DFT-PBEsol gives the band of the Si-N stretch of NH2 bonded to Si (3 modes per cell) at the reacting site after the step N-H* + HfBr4 → N-HfBr3* + HBr on β-Si3N4(0001) with 6.0 NH2 and 6.0 NH per nm² (1.5 nm² cell) (remark: not checked against measurements; the product may have lower forms; less sure, as it couples to atoms that were held) an IIR per cell (E ⊥ surface) of 83 km/mol.
DFT-PBEsol predicts that the band of the O-H stretch of OH bonded to two Hf (4 modes per cell) on HfO2(001) (monoclinic, hydroxylated, 7.6 bridging OH/nm²) (1.1 nm² supercell) has an average bond length for the stretching mode of 0.971 Å.
ωB97M-V//ωB97X-D3(BJ) predicts that the gas-phase protolysis BF(CH3)2 + HF → BF2CH3 + CH4 has a ΔrH(298 K) of -151.0 kJ mol⁻¹, a ΔG_rxn (100 °C, 1 bar) of -152.6 kJ mol⁻¹, a ΔG_rxn (200 °C, 1 bar) of -152.9 kJ mol⁻¹, a ΔG_rxn (300 °C, 1 bar) of -153.1 kJ mol⁻¹ and a ΔG_rxn (400 °C, 1 bar) of -153.0 kJ mol⁻¹.
DFT-HSE06 gives a Si atom (bonded to 1 H at 1.51 Å, 1 O at 1.67 Å and 2 Si at 2.34 to 2.37 Å; bonded to the added H; 0.5 Å into the Si from the interface) at an O vacancy with added 2 H (charge 0; at the interface) in a stack of HfO2 layer on the (001) surface of silicon (remark: one small model of the interface) a ground-state intrinsic atomic orbital charge q_IAO of Si of 0.63 e.
DFT-r2SCAN gives the Be_Ga defect in IGZO [R3m] (ordered structure, +1 charge state) a smallest eigenvalue of the on-site force-constant matrix of Be of 9.6 eV/Å², an intermediate principal value of the onsite force-constant tensor Φii of the beryllium atom of 12.7 eV/Å² and a Be self-force constant along the stiffest principal axis of 15.4 eV/Å².
rev-vdW-DF2 on r2SCAN+rVV10 geometries gives one Bi atom on free-standing monolayer 1H-MoTe2 with O in place of one Te of the upper face (remark: the same calculation in r2SCAN+rVV10 missed its lab check) an E_sheet + E_free atom − E_sheet+atom at the most stable site of 0.63 eV, a penetration transition-state energy vs. free atom of 2.27 eV, a ΔE at the most stable site, relative to an adatom on the defect-free sheet of -0.18 eV and an energy at the through-sheet saddle point with respect to an adatom on the defect-free sheet of 2.72 eV.
DFT-r2SCAN gives F on N's site with added H near the interface of Al2O3 on GaN(0001) (0.4 Å deep in GaN, interface 1, Ga-face (0001) GaN/Al2O3) (remark: one site in one model; the same calculation in HSE06 missed its lab check) a thermodynamic charge-state transition energy (+3/+1) from the valence band top of GaN of 1.02 eV.
r2SCAN-D4//ωB97X-D3(BJ) predicts that the encounter complex for gas-phase conversion of SiH(OCH3)3 and AlH3 into SiH2(OCH3)2 and AlH2(CH3O) by ligand exchange (in the singlet electronic state) (remark: not checked against measurements) has an enthalpy at 298 K with respect to the infinitely separated reactants of -96.1 kJ mol⁻¹.
r2SCAN+rVV10 predicts that the band of the rock of CH3 bonded to C (mixed with the rock of CH2 bonded to C and N; the lower in wavenumber of 2 such; 2 modes per cell) at the reacting site after the step N-H* + Hf(NEtMe)4 → N-Hf(NEtMe)3* + HNEtMe on (2×1)-reconstructed Si(100) surface with each dimer capped by one NH2 and one H and all NH2 on the same side of the row (1.2 nm² supercell) (remark: not checked against measurements; the product may have lower forms) has an IIR per cell (E ⊥ surface) of 1.6 km/mol.
PBEsol on HSE06 geometries predicts that a nearest-neighbor C_Al–F_O pair in alpha-aluminum(III) oxide (charge +1, spin 1/2, about C1 symmetry, nucleus: O with 1 C at 1.39 Å and 3 Al at 1.97 to 2.19 Å, 1.39 Å from the atom with the most spin) has an isotropic ¹⁷O hyperfine constant A_iso of -10.6 MHz, an anisotropic part b of the ¹⁷O hyperfine interaction (A∥ = a_iso + 2b) of -13.6 MHz, a CQ(¹⁷O) of -8.42 MHz and a net spin within the atom's Voronoi cell of 0.074 electrons.
r2SCAN on r2SCAN+rVV10 geometries gives the adsorbed product of the step Ni(CO)4 → Ni(CO)3* + CO* on bare Pt(111) (coverage 0.94 per nm²) (remark: the program warned about the relaxation's electronic state; the product may have lower forms) a WF after adsorption of 5.92 eV.
DFT-r2SCAN predicts that an O atom (bonded to 2 Ga and 1 Zn; 3.82 Å from the defect) at interstitial H (charge +1; as a hydroxyl; nearest metals Ga at 2.4 Å, Zn at 2.5 Å, Zn at 2.5 Å, Zn at 2.7 Å and Zn at 2.7 Å) in amorphous GaZnO_x (Ga/Zn = 1/2) (remark: not checked against measurements; a learned potential made the glass; includes a lasting rearrangement of the glass; without the cell's charged background, about 0.2 eV higher per unit of positive charge; with the core hole its sign may differ) has an O 1s BE shift (initial state only) vs. mean O BE of the defect-free film of -0.11 eV and an initial-state O 1s core-level binding energy shift relative to the same atom in the defect-free structure of -0.03 eV.
DD-PBE0 on HSE06 geometries predicts that the Ir_Ti defect in rutile titanium(IV) oxide [P42/mnm] (charge +2, spin 3/2, about D2h symmetry, nucleus: O with 3 Ti at 1.93 to 2.00 Å, 4.56 Å from the atom with the most spin, mean of 8 alike) (remark: the sign means little, as η is near 1) has a CQ(¹⁷O) of -1.31 MHz.
r2SCAN+rVV10 gives SiMe3Cl adsorbed on AlN(0001), with OH on three in four of the top Al atoms and H2O on the rest (coverage 1.00 per nm², intact) (remark: the slab has an unscreened polarization field; the surface is metastable, as it has a lower form) a net charge of the adsorbed species by Bader partitioning of 0.01 e and an adsorbate-induced shift of the vacuum level of -0.31 eV.
HISS gives interstitial H in amorphous In-Si-O with an In/Si atomic ratio of 14/1 (structure 3, 152 atoms per cell) (remark: a learned potential made the glass; not checked against measurements) an energy below the CB edge at which the formation energies of the most stable +1 site and the most stable -1 site cross (hydride only for charge -1) of -0.71 eV and an E_CBM − ε(+1/-1), each charge state in its own ground-state site of -0.66 eV.
DFT-HSE06 predicts that the Ir_Ga defect in zinc-blende gallium monophosphide (total magnetic moment 3 μB for q = -1 and 2 μB for q = -2) (remark: the spin is unsure; such energies were too low in their lab check) has a vertical emission energy for radiative capture of an electron by the defect in charge state -1 of 0.21 eV, a vertical optical transition energy for electron ionization at q = -2 of 0.62 eV, a vertical emission energy for radiative hole capture at charge state -2 of 1.63 eV and a vertical optical ionization energy, hole to the valence band, initial charge state -1 of 2.05 eV.
LAK on r2SCAN geometries gives an O atom (bonded to 3 In and 1 Zn; 3.70 Å from the defect) at interstitial H (charge +1; as a hydroxyl; nearest metals In at 2.6 Å, In at 2.6 Å, In at 2.6 Å, In at 2.8 Å and In at 3.4 Å) in amorphous In-Zn oxide (In:Zn = 5:1) (remark: such values missed their lab check; a learned potential made the glass) a ¹⁷O NMR quadrupolar coupling parameter C_Q of 1.90 MHz.
DFT-r2SCAN gives the Co_Hf defect in hafnon (hafnium(IV) silicate) (total magnetic moment 3 μB for q = -2 and 2 μB for q = -3) (remark: such energies were too low in their lab check) a vertical optical transition energy for electron ionization at q = -3 of 1.07 eV and a vertical emission energy for radiative hole capture at charge state -3 of 4.92 eV.
DFT-HSE06 gives interstitial H near the interface of amorphous Al2O3 on bixbyite In2O3(001) (1.3 Å into the bixbyite In2O3 from interface 2, bonded to 1 O at charge +1, bonded to 1 In at charge -1) (remark: one site in one model; its depth differs with its charge) a M_tot (spin) for charge state -1 of 0.00 Bohr magnetons, a distance from the H atom to its nearest bonded neighbor, In, in the -1 charge state of 1.679 Å and a q_IAO(H), charge state -1 of -0.20 e.
RPBE//rev-vdW-DF2 predicts that CH3O(ads) on Ru(10-15) with an initial acetylacetonate coverage of 1.8 per nm² (1.69 nm² cell, acac: acetylacetonate) (remark: the same calculation in rev-vdW-DF2 missed its lab check on clean surfaces; the clean surface's cell may differ in width) has a shift in adsorption energy vs. the clean surface (positive if weaker) of 0.08 eV.
LAK on r2SCAN geometries gives an O atom (bonded to 1 In, 1 Ga and 1 Zn; 3.09 Å from the defect) at interstitial H (charge -1; as H on metal; nearest metals Zn at 1.6 Å, Ga at 1.8 Å, Zn at 2.9 Å, Ga at 3.0 Å and Ga at 3.3 Å) in a-InGaZnO (In:Ga:Zn = 1:1:2) (remark: such values missed their lab check; a learned potential made the glass; usually not the lowest form at this charge; includes a lasting rearrangement of the glass) a ¹⁷O NMR quadrupolar coupling parameter C_Q of 4.17 MHz.
r2SCAN ΔSCF predicts that a nearest-neighbor V_O–V_O pair in alpha-quartz germanium(IV) oxide (charge +2, atom: Ge with 4 O at 1.72 to 1.92 Å, part of the defect) (remark: such values missed their lab check; an unsure alignment) has a Ge 2p core-level binding energy shift from the defect-free crystal of 1.50 eV and an initial-state component of the germanium 2p XPS chemical shift, referenced to the defect-free host of 1.56 eV.
DFT-r2SCAN gives Be-doped SiGe (F-43m, 7.3×10²⁰ cm⁻³, 3.12% of Si sites substituted) (chemically ordered alloy, periodic neutral impurities, r2SCAN lattice of the undoped host, spin-orbit coupling neglected) (remark: not checked against measurements) a band velocity renormalization v/v_undoped at the Fermi surface (corrected for Brillouin-zone folding) of 0.99, a spectral weight of the unfolded band at the Fermi surface of 83 %, a fraction of the band's weight on beryllium at the Fermi surface of 4.4 % and a percentage contribution of the replaced atom to the undoped band at the Fermi level of 1.3 %.
r2SCAN+rVV10 gives the band of the antisymmetric Si-O stretch of O bonded to two Si (one mode per cell) at the reacting site after the step O-H* + SiMe3(OMe) → O-SiMe2(OMe)* + CH4 on amorphous SiO2 with 4.1 OH/nm² (1.5 nm² supercell) (remark: one small patch, and a learned potential made the glass; the product may have lower forms) an average bond length for the stretching mode of 1.619 Å, a longitudinal Cartesian force constant between the bonded atoms of 26.0 eV/Å² and a participation of the named motion in the band of 79 %.
DFT-r2SCAN gives Ni substituting for Al at the Σ5 (310)[001] symmetric tilt grain boundary in L1_2-Al3Sc (Al substitutional site, 1.8 Å off the boundary plane, 1 solute/1.06 nm²) (remark: not checked against measurements) a segregation energy relative to a substitutional site in bulk Al3Sc (negative = favorable segregation) of -0.33 eV.
LAK on r2SCAN geometries predicts that an In atom (bonded to 6 O; to 5 O without the defect; 2.68 Å from the defect) (the higher in coupling of 2 such) at interstitial H (charge -1; as a hydroxyl; nearest metals Zn at 2.6 Å, Zn at 2.6 Å, In at 2.7 Å, In at 2.7 Å and Zn at 3.0 Å) in amorphous InZnO_x (In/Zn = 1/1) (remark: such values missed their lab check, which had only other elements; a learned potential made the glass; it may ionize in a larger cell; metals trap two of the electrons, and in HSE06 such forms are almost never as stable as charge +1; includes a lasting rearrangement of the glass) has an indium-115 quadrupolar coupling C_Q of 285 MHz.
rev-vdW-DF2 predicts that an ordered monolayer of the aminosilane C10H12F5NSi (O-H* + R-SiMe2(NMe2) → O-SiMe2R* + HNMe2, R = pentafluorophenyl) on fully OH-capped 4H-SiC(0001) surface, one OH per topmost Si (coverage 2.04 molecules nm⁻², 1 per surface cell) (remark: this kind of calculation missed its lab check; on the hexagonally stacked one of this polytype's two terraces; such changes were mostly too negative; the uncoated slab has two close forms, which differ in work function) has a vacuum level shift ΔE_vac on coating, excluding band bending of 0.74 eV.
r2SCAN ΔSCF gives an Al atom (bonded to 1 O at 1.85 Å and 6 Ti at 2.73 to 2.85 Å; bonded to the added O; 0.3 Å into the electrode from the electrode's outer plane) at interstitial O (1.2 Å outside the electrode's outer plane) in a stack of metal-insulator-metal stack (amorphous HfO2, Ti3AlC(001) electrodes) (remark: atoms' shifts narrowly missed their lab check; one small model of the interface; includes a wider rearrangement of the stack; the stack's own moments are left out) a Fermi-level-referenced Al 2p binding energy (calibrated with one measured line) of 72.24 eV.
rev-vdW-DF2//r2SCAN+rVV10 predicts that the reaction RuO4 → RuO3* + O* (dissociative adsorption) on bare Rh(111) (0.99 nm² cell) (remark: not checked against measurements; its electronic state is in doubt; r2SCAN+rVV10's magnetism here may be an artefact) has an adsorption energy before reaction (negative if bound) of -2.93 eV, a reaction energy ΔE, separated reactants → product of -3.30 eV and an energy of reaction from isolated reactants to product, at the best site identified of -3.68 eV.
DFT-r2SCAN predicts that BAs (space group F-43m) doped with Ge to 1.1×10²¹ cm⁻³ (3.12% substitution of B) (neutral dopants in a periodic supercell, undoped r2SCAN lattice parameters, without SOC) (remark: not checked against measurements) has a Fermi level position with respect to the conduction band edge (EF − Ec) of 0.279 eV.
ωB97M-V//r2SCAN+rVV10 predicts that Ti(OiPr)4 adsorbed on bare MgO(100) (intact molecule, surface coverage 0.57 nm^-2) (remark: not checked against measurements) has an adsorbate binding energy Eb (more negative = stronger binding) of -2.60 eV.
harmonic transition-state theory on rev-vdW-DF2 predicts that N2H4* dissociation to NH2NH* + H* on CO/Mo(110) with 7.1 CO species/nm² (1.12 nm² surface supercell) (remark: this method missed its lab check on clean surfaces' barriers; any barrier to entering the layer is left out) has a log10 of the reactive sticking probability at 300 °C, assuming no blocking by the layer of 0.0.